LiGe in P4/mmm, wavelength: 633, thickness: 10
functional: PBEsol, for the best-conducting or the mean polarisation
ħω_p of the lowest plasmon (most conductive polarisation or polarisation average): 14.77 eV

Li2MgPb in Fm-3m
functional: phonons alone in PBEsol, at 300 K, with spin-orbit coupling
phonon contribution to the electrical resistivity at 300 K, including spin-orbit effects: 22.30 μΩ cm
electron mean free path at 300 K including spin-orbit coupling: 8.9 nm

BaHg$_{3}$Pb$_{3}$ in R3m
functional: r2SCAN
enthalpy of formation: -0.27 eV atom⁻¹

YNiSi in I4$_{1}$md
functional: r2SCAN
solar-weighted absorptance of a planar surface: 40 %
−ε′/ε″ (633 nm): 0.56
reflectivity R(λ = 633 nm): 62 %
reflectance difference between polarizations at 633 nm: 18 points
ratio of the two largest principal plasma energies (smaller/larger): 1

Cs2BrClF8 in Immm
functional: r2SCAN
enthalpy of formation: -1.66 eV atom⁻¹

La$_{3}$Ge in Cmcm
functional: PBEsol
logarithmic average phonon frequency ω$_{log}$: 6.7 meV
London penetration depth λ$_{L}$ in the clean limit: 99 nm
ξ$_{clean}$: 27 nm
relative width of the superconducting gap distribution on the Fermi surface: 23 %
product λ⟨ω²⟩ of EPC constant and mean square phonon frequency: 77 meV²

chalcopyrite AgFeSe$_{2}$, share: 10
functional: HSE06 with 10% exact exchange
energy gap E$_{g}$ from HSE06 with a mixing parameter of 10%: 0.68 eV
measured: band gap 0.23 eV (chalcopyrite)

AgZnInSe$_{3}$ in Cm
functional: r2SCAN+rVV10
average effective mass of the heavier carrier: 0.66 m_0

CsBrCl$_{4}$ in P-1
functional: r2SCAN+rVV10 with independent particles and HSE06's gap, at 589 nm
birefringence at 589 nm (if below the direct band gap): 0.676
refractive index at 589 nm (for photon energies below the direct gap): 2.06

Pb$_{2}$CrS$_{2}$Br$_{2}$ in I4/mmm
functional: HSE06
calculated lowest direct bandgap: 1.61 eV

LiTaOF4 in P4/n
functional: at 0 K, the Pockels tensor
maximum r$_{ij}$^S: 0.00 pm/V
largest clamped electro-optic figure of merit n³r/ε with ε along the field: 0.00 pm/V
constant-strain EO figure of merit n³r in the most favorable direction: 0.0 pm/V

BiTeAt in P-3m1
functional: rev-vdW-DF2
mass density: 7.66 g/cm3
formation energy with respect to competing phases: -28 meV atom⁻¹

PmInTe2 in R-3m
functional: PBEsol, quasi-harmonic to first order
direction-averaged linear CTE at 300 K from PBEsol: 20.3 ×10⁻⁶ K⁻¹
average Grüneisen parameter at 300 K (PBEsol): 1.51

KNa in P63/mmc
functional: r2SCAN
magnetic moment: 0.00 Bohr magnetons per atom

calcium diazenide in Immm
functional: r2SCAN
magnetic moment: 0.00 Bohr magnetons per atom

LaCoGe$_{3}$ in I4mm
functional: PBEsol
logarithmic average phonon frequency ω$_{log}$: 17.2 meV
product λ⟨ω²⟩ of EPC constant and mean square phonon frequency: 105 meV²
B$_{c}$(0 K): 0 mT

Pd$_{2}$Bi$_{2}$Sb in R3m
functional: r2SCAN
mass density: 10.11 g/cm3
formation energy with respect to competing phases: 29 meV atom⁻¹
cohesive energy: 3.32 eV atom⁻¹
DOS at the Fermi level: 0.35 per eV per atom

ScZrHg in I4mm
functional: PBE
enthalpy of formation: -0.26 eV atom⁻¹

Lu2CuSi3 in Imm2
functional: PBEsol with the coupling to phonons
Sommerfeld constant γ: 5.02 mJ/(mol K²)

Ba$_{2}$HfTiN$_{4}$ in P4mm
functional: HSE06
calculated lowest direct bandgap: 2.01 eV
mass density: 6.87 g/cm3
formation energy with respect to competing phases: 7 meV atom⁻¹

Rb$_{2}$BaCeO$_{4}$ in C2/m
functional: r2SCAN
ε$_{elec}$ from r2SCAN: 3.70

Ca$_{6}$Ge$_{2}$Se$_{3}$S$_{5}$ in Cm
functional: HSE06
average volume per atom: 24.2 Å³ per atom

Zr$_{6}$TcBi$_{2}$ in P-62m
functional: r2SCAN
average volume per atom: 22.7 Å³ per atom

TlNbSBr$_{4}$ in C2
functional: r2SCAN
enthalpy of formation: -1.02 eV atom⁻¹